DFT results

According to optB88-vdW, the (001) surface of BaAg2HfSe4 (I222) (4.2 Å film) has a calculated lowest direct band-gap energy E_dir of 2.384 eV.
At the HSE12 level, the (100) surface of AlB2P2As (I-4m2) (6.9 Å film) shows a calculated lowest direct band-gap energy E_dir of 1.594 eV.
At the DFT-HSE06 level, a (11-20)-oriented ordered GeS0.5Se0.25Te0.25 surface (R3m, No. 160) (5.9 Å thick film) shows a calculated lowest direct band-gap energy E_dir of 1.462 eV.
According to DFT-PBEsol, a (11-20)-oriented SrPtTeO6 surface (P312, No. 149) (5.2 Å thick film) (remark: doubtful: the gap is so narrow that the bands may be crossed or inverted) has a calculated lowest direct band-gap energy E_dir of 0.117 eV.
At the HSE12s level, a (11-20)-oriented ordered K2Mg0.5Cd0.5Sn surface (P-6m2, No. 187) (10.4 Å thick film) shows a calculated lowest direct band-gap energy E_dir of 0.387 eV.
At the HSE06+D3 level, Te2O3F2 (P-1, No. 2) shows a calculated lowest direct band-gap energy E_dir of 4.906 eV.
At the HISS level, a (100)-oriented BaZnTiSe4 surface (P4/nbm, No. 125) (12.2 Å thick film) shows a calculated lowest direct band-gap energy E_dir of 3.178 eV.
At the HSEsol level, BiF2Cl (Cmcm) shows a calculated lowest direct band-gap energy E_dir of 4.543 eV.
According to HSEsol, a (100)-oriented ScNbPt2Sn2 surface (Pmn2_1, No. 31) (8.8 Å thick film) has a calculated lowest direct band-gap energy E_dir of 0.187 eV.
At the DFT-r2SCAN level, the (001) surface of CsHg2GaSe4 (I222) (13.7 Å film) shows a calculated lowest direct band-gap energy E_dir of 1.913 eV.
At the HSEsol level, the (10-11) surface of Ge5Si (P-62m) (8.8 Å film, hydrogen-capped) shows a calculated lowest direct band-gap energy E_dir of 2.099 eV.
According to DFT-HSE06, a (110)-oriented Ba2CdAsBi surface (Cmc2_1, No. 36) (18.3 Å thick film) has a calculated lowest direct band-gap energy E_dir of 0.793 eV.
At the HISS level, a (010)-oriented ordered AlAs0.5Sb0.5 surface (Pmc2_1, No. 26) (14.4 Å thick film) shows a calculated lowest direct band-gap energy E_dir of 1.538 eV.
At the r2SCAN+D3(BJ) level, a two-dimensional structure of 2H-WS2 (1 monolayer) shows a calculated lowest direct band-gap energy E_dir of 1.968 eV. In experiments on bulk WS2 (P63/mmc), the smallest direct gap is 1.98 eV (300 K, A exciton transition energy, exciton binding not added).
At the N12-SX level, a (11-20)-oriented CsHgTlCl6 surface (P312, No. 149) (13.7 Å thick film) shows a calculated lowest direct band-gap energy E_dir of 3.597 eV.
According to DFT-PBEsol, SnSi3 (Imm2) (remark: doubtful: the gap is so narrow that the bands may be crossed or inverted) has a calculated lowest direct band-gap energy E_dir of 0.199 eV.